Simulation summary

formula  system  theory  remark  result
ZrCl4 on amorphous SiO2 with 4.1 OH/nm²  adsorbed without dissociation, 0.69/nm²  RPA+rSE@PBEsol//r²SCAN+rVV10  not checked against measurements; distant slab atoms move, so it may depend on the cell's size; one small patch, and a learned potential made the glass; the surface is metastable, as it has a lower form  E_ads (negative for stable adsorption) -1.31 eV
amorphous Si3N4 surface with 4.3 NH2 nm⁻² and 4.3 NH nm⁻²  (cyclopentadienyl)trimethoxohafnium adsorbed on a full inhibitor layer of acetylacetone (enol) (bound by Hacac + NH2* → C5H7O2* + NH3; 3.4 per nm²), A = 1.16 nm² per cell  transition-state theory on ωB97M-V//r²SCAN+rVV10  not checked against measurements; one patch of a glass that a learned potential made; the slab has a lower form; with estimated vibrations  Ea(molecular desorption, 250 °C) in the Arrhenius rate law 0.82 eV; log10 of the rate constant for non-dissociative desorption in s⁻¹ at 150 °C 8.6; log10 of the rate constant for non-dissociative desorption in s⁻¹ at 250 °C 10.5; log10 of the rate constant for non-dissociative desorption in s⁻¹ at 350 °C 11.7
a-SiO2 on a-InGaZnO4 (model 2)  O atom (bonded to 2 Ga at 1.93 to 1.99 Å and 2 Zn at 2.11 Å; 3.9 Å from the defect's centre; 3.9 Å into the amorphous InGaZnO4 from the interface) at N on O's site with added H (charge 0; 0.6 Å into the amorphous InGaZnO4 from the interface) in a stack  r²SCAN ΔSCF on HSE06 geometries  atoms' shifts narrowly missed their lab check; one small model of the interface  ΔBE(O 1s) vs. the interior mean of defect-free amorphous InGaZnO4 0.66 eV
SiH4* → SiH3* + H* on Cu(111)  -  harmonic transition-state theory on RPBE//rev-vdW-DF2  -  base-10 logarithm of the per-site reverse rate constant in s⁻¹ at 300 °C and unit coverages 8.6; base-10 logarithm of the reactive sticking coefficient at 300 °C -5.5
one Pt atom on free-standing pristine monolayer 1H-MoTe2  where it lands  r²SCAN+rVV10  -  electrons lost by Pt according to Bader charge analysis -0.50 e; atomic moment of platinum by Hirshfeld analysis 0.00 μ_B; net spin moment 0 μ_B; shortest Pt–Te interatomic distance 2.52 angstrom; shortest Pt–Mo interatomic distance 2.81 angstrom
amorphous InGaZnO4 with 6.9 OH groups/nm²  C atom (in C2H6Al; bonded to 3 H and Al; one of 2 alike) of the adsorbed product of the step O-H* + AlMe3 → O-AlMe2* + CH4, adsorbate coverage of 0.86 per nm²  PBEsol ΔSCF on r²SCAN+rVV10 geometries  not checked against measurements; one small patch, and a learned potential made the glass; the surface is metastable, as it has a lower form; the product may have lower forms  C 1s core-level shift with respect to C bound to 3 H and Al in gaseous TMA -1.67 eV
N dangling bond with three Ga back bonds close to the interface of Al2O3 on (0001) GaN  1.1 Å into the GaN from interface 2, the N face, (000-1), of GaN against Al2O3, total charge +1, reaction: among the atoms of N-H + H on an anion, a step that breaks N-H, Al-O, Al-O, Al-O and O-H and forms N-H, Al-O, O-Al, Al-O and O-H  HISS  one path at one site in one model; a more direct path may be much lower; not checked against measurements  Ea,fwd 1.18 eV; back-reaction barrier, Eb,rev 1.45 eV
the gas-phase dissociation TaF4(OSiMe3)⁺ (rearranged) → TaF3(OSiMe3)⁺ + F  -  ωB97M-V//ωB97X-D3(BJ)  not checked against measurements  0 K dissociation energy 2.81 eV
PH3 adsorbed on Al/Co-terminated CoAl(110)  -  detailed balance with unit sticking on optB88-vdW//rev-vdW-DF2  the same calculation in rev-vdW-DF2 missed its lab check on binding energies  desorption rate constant at 200 °C, log10(k/s⁻¹) -0.6; desorption rate constant at 300 °C, log10(k/s⁻¹) 2.2; desorption rate constant at 400 °C, log10(k/s⁻¹) 4.1
the gas-phase dissociative ionization e⁻ + FeOF2 → FeOF + F⁺ + 2 e⁻  -  PBE0-D3(BJ)//ωB97X-D3(BJ)  not checked against measurements; the double hybrid and the other functionals disagree; a ground state's spin is unsure  thermochemical reaction threshold ΔE(0 K) 20.84 eV
non-crystalline In–Ga–Zn oxide with [In]:[Ga]:[Zn] = 4:2:3  Zn atom (bonded to 4 O; 2.69 Å from the defect) at interstitial H (charge +1; as a hydroxyl; nearest metals Ga at 2.4 Å, Zn at 2.5 Å, In at 2.5 Å, Zn at 2.7 Å and In at 2.7 Å)  LAK on r²SCAN geometries  such values missed their lab check; a learned potential made the glass  ⁶⁷Zn C_Q 26.3 MHz
reaction Co(CO)3(NO)(g) + 2 SiH4(g) → CoSi2(s) + 3 CO(g) + 4 H2(g) + NO(g)  -  ωB97M-V with measured sublimation enthalpies and rev-vdW-DF2's formation energy of the solid  this method missed its lab check  enthalpy of reaction at 298 K -1.21 eV
the third transition state in the aqueous cleavage of the Si-N bond of Si(NH2)F2-NHSiH3 (a cluster model of silicon nitride) by acid hydrolysis with H3O⁺  3 further explicit waters, etchant at 1 mol/L, associative path; at this point: 2 H transfers  ωB97M-V/SMD//B3LYP-D4  -  Si–N(leaving group) Wiberg bond index 0.64; IAO partial charge of the central Si 1.94 e; IAO-derived partial atomic charge on the N being displaced -1.08 e
pristine iridium (111) substrate  surface Ir atom (bonded to H and 9 Ir, and to Si of the adsorbate; 0.2 Å above the adsorbate-free surface's top heavy atom) beside reacted SiH2 (split into SiH (on Ir) and H (on Ir)), adsorbate coverage of 0.98 per nm²  r²SCAN on r²SCAN+rVV10 geometries  other products may be lower  ground-state q_Bader(Ir) -0.37 e; q_Bader(Ir) with the core hole (hole charge included) -0.49 e
GeO2 glass  reaction Ge-O + HF → Ge-F + H-O of one molecule with one Ge-O bond, attack on Ge bonded to 4 O, cleaving one typical 1.75 Å bond to O that bridges 2 Ge at 132°  r²SCAN+rVV10  a learned potential made the glass  ΔZPE of the pre-reaction complex (vs. free molecule + bare glass) 0.07 eV
a-SiOCN (11 at.% H, Si40O40N18C10H14 supercell)  one Ar atom, most stable location in one simulation box, center-to-nearest-atom distance in undisturbed glass: 2.91 Å, shortest contact: Ar···H 2.90 Å  r²SCAN+rVV10  not checked against measurements; the glass is a bond-switching model  dissolution energy (referenced to the free gas, negative if favorable) -0.28 eV; ZPE correction to the solution energy 0.01 eV